{"compound": "RbLiTe", "space_group": "P4/nmm", "method": "DFT (PBEsol)", "remark": "doubtful", "hole mass (harmonic mean over directions) [m_e]": 0.737}
{"compound": "Al2BP2As", "space_group": "P3m1", "method": "DFT-LDA", "hole mass (harmonic mean over directions) [m_e]": 0.275}
{"compound": "ordered ZrSe0.5Te0.25S1.25", "space_group": "Cm", "method": "rVV10", "hole mass (harmonic mean over directions) [m_e]": 0.364, "shear modulus (Hill average) [GPa]": 21.13, "Young's modulus (Hill average) [GPa]": 52.45, "highest zone-centre vibration of the computed cell [cm⁻¹]": 303.5, "energy of mixing from Zr2SeTe3 and Zr2SeS3 in the Pm structure [meV/atom]": 9.266, "Poisson's ratio (Hill average)": 0.241}
{"compound": "K3NbSe2Te2", "space_group": "Fmm2", "method": "r2SCAN meta-GGA", "hole mass (harmonic mean over directions) [m_e]": 0.796}